DFT results

reaction Hdmpd* → dmpd* + H* on Ru(0001), Hdmpd: 2,4-dimethyl-1,3-pentadiene, dmpd: 2,4-dimethylpentadienyl by harmonic transition-state theory on optB88-vdW//rev-vdW-DF2 (remark: the same calculation in rev-vdW-DF2 missed its lab check on barriers) → log10 of the forward rate constant in s⁻¹ (200 °C) 8.5, log10 of the forward rate constant in s⁻¹ (300 °C) 9.3, log10 of the forward rate constant in s⁻¹ (400 °C) 9.8, log10 of the backward rate constant in s⁻¹ (300 °C, per site at unit coverages) 4.7, log10 of the reaction probability per collision from the gas (300 °C) 0.0
the reaction CH3I* → CH3* + I* on Rh(111) by harmonic transition-state theory on r²SCAN+rVV10//rev-vdW-DF2 (remark: the same calculation in rev-vdW-DF2 missed its lab check on barriers; the slab's lower magnetic state isn't used) → log10 of the forward rate constant in s⁻¹ (200 °C) 8.9, log10 of the forward rate constant in s⁻¹ (300 °C) 9.5, log10 of the forward rate constant in s⁻¹ (400 °C) 9.9, log10 of the backward rate constant in s⁻¹ (300 °C, per site at unit coverages) -4.4, log10 of the reaction probability per collision from the gas (300 °C) 0.0
reaction Ti(HN(CH3)2)(N(CH3)2)N* → Ti(N(CH3)2)N* + HN(CH3)2* on N/Ti-terminated TiN(100) by harmonic transition-state theory on RPBE//rev-vdW-DF2 → log10 of the forward rate constant in s⁻¹ (200 °C) 2.0, log10 of the forward rate constant in s⁻¹ (300 °C) 3.9, log10 of the forward rate constant in s⁻¹ (400 °C) 5.3, log10 of the backward rate constant in s⁻¹ (300 °C, per site at unit coverages) 10.2
MoSi2(10-11) surface reaction SiH2F2* → SiH2F* + F* (hexagonal crystal structure, Si-terminated slab) by harmonic transition-state theory on rev-vdW-DF2 (remark: this method missed its lab check on barriers) → log10 of the forward rate constant in s⁻¹ (200 °C) 2.9, log10 of the forward rate constant in s⁻¹ (300 °C) 4.3, log10 of the forward rate constant in s⁻¹ (400 °C) 5.3, log10 of the reaction probability per collision from the gas (300 °C) -8.8
the reaction CH3O* → CH3* + O* on Ni/Si-terminated NiSi(010) (axes b < a < c) by harmonic transition-state theory on r²SCAN+rVV10//rev-vdW-DF2 (remark: the same calculation in rev-vdW-DF2 missed its lab check on barriers) → log10 of the forward rate constant in s⁻¹ (200 °C) 0.2, log10 of the forward rate constant in s⁻¹ (300 °C) 2.6, log10 of the forward rate constant in s⁻¹ (400 °C) 4.3, log10 of the backward rate constant in s⁻¹ (300 °C, per site at unit coverages) -9.7
the reaction CCCHCHCHCC* → CHCHCC* + CHCC* on Mo(110) by harmonic transition-state theory on optB88-vdW//rev-vdW-DF2 (remark: the same calculation in rev-vdW-DF2 missed its lab check on barriers) → log10 of the forward rate constant in s⁻¹ (200 °C) 1.6, log10 of the forward rate constant in s⁻¹ (300 °C) 3.6, log10 of the forward rate constant in s⁻¹ (400 °C) 5.1, log10 of the backward rate constant in s⁻¹ (300 °C, per site at unit coverages) 1.8
reaction Ir(MeCp)(chd)* + H* → Ir(chd)* + MeCpH* on Ir(211), MeCpH: 1-methylcyclopentadiene, chd: 1,3-cyclohexadiene by harmonic transition-state theory on rev-vdW-DF2 (remark: this method missed its lab check on barriers; the saddle is only one stage's, and another may be higher; DFT didn't follow the whole path) → log10 of the forward rate constant in s⁻¹ (200 °C, per site at unit coverages) -11.1, log10 of the forward rate constant in s⁻¹ (300 °C, per site at unit coverages) -6.9, log10 of the forward rate constant in s⁻¹ (400 °C, per site at unit coverages) -4.0, log10 of the backward rate constant in s⁻¹ (300 °C, per site at unit coverages) -15.2
reaction of adsorbed Ti(C2H5)Br3 with adsorbed H to give adsorbed TiBr3 and adsorbed C2H6 on Al-terminated γ-TiAl(110) by harmonic transition-state theory on rev-vdW-DF2 (remark: this method missed its lab check on barriers; a much lower path may exist) → log10 of the forward rate constant in s⁻¹ (200 °C, per site at unit coverages) -0.7, log10 of the forward rate constant in s⁻¹ (300 °C, per site at unit coverages) 1.9, log10 of the forward rate constant in s⁻¹ (400 °C, per site at unit coverages) 3.6, log10 of the backward rate constant in s⁻¹ (300 °C, per site at unit coverages) 0.8
splitting of cyclo[CCHCH2CHCHCHCHCH] into cyclo[CCCH2CHCHCHCHCH] and atomic hydrogen on silicon-terminated IrSi(011) (all species adsorbed, axes b < a < c) by harmonic transition-state theory on rev-vdW-DF2 (remark: this method missed its lab check on barriers) → log10 of the forward rate constant in s⁻¹ (200 °C) 4.9, log10 of the forward rate constant in s⁻¹ (300 °C) 6.6, log10 of the forward rate constant in s⁻¹ (400 °C) 7.9, log10 of the backward rate constant in s⁻¹ (300 °C, per site at unit coverages) 5.6
decomposition of surface-bound WHCl5 to surface-bound WCl5 and hydrogen adatom on W(110) by harmonic transition-state theory on rev-vdW-DF2 (remark: this method missed its lab check on barriers; a pose with a barely broken bond is lower; the saddle is mainly another motion than the bond's breaking) → log10 of the forward rate constant in s⁻¹ (200 °C) 13.0, log10 of the forward rate constant in s⁻¹ (300 °C) 13.0, log10 of the forward rate constant in s⁻¹ (400 °C) 13.0
Al(CH3)* + H* → Al* + CH4* on the Cu(111) surface by harmonic transition-state theory on r²SCAN+rVV10//rev-vdW-DF2 (remark: the same calculation in rev-vdW-DF2 missed its lab check on barriers) → log10 of the forward rate constant in s⁻¹ (200 °C, per site at unit coverages) -7.9, log10 of the forward rate constant in s⁻¹ (300 °C, per site at unit coverages) -4.2, log10 of the forward rate constant in s⁻¹ (400 °C, per site at unit coverages) -1.7, log10 of the backward rate constant in s⁻¹ (300 °C, per site at unit coverages) 0.5
CH3NH2* → CH2NH2* + H* on the Mo/N-terminated β-Mo2N(001) surface by harmonic transition-state theory on r²SCAN+rVV10//rev-vdW-DF2 (remark: the same calculation in rev-vdW-DF2 missed its lab check on barriers) → log10 of the forward rate constant in s⁻¹ (200 °C) 4.5, log10 of the forward rate constant in s⁻¹ (300 °C) 5.8, log10 of the forward rate constant in s⁻¹ (400 °C) 6.7, log10 of the reaction probability per collision from the gas (300 °C) 0.0